When monoclinic copper silver oxide (Cu5AgO2) (space group #8) is calculated with r2SCAN+D4 (remark: doubtful: it includes the strain energy of another functional's geometry), the mixing energy relative to Ag3O and Cu3O in the P-31m structure is 23.10 meV/atom.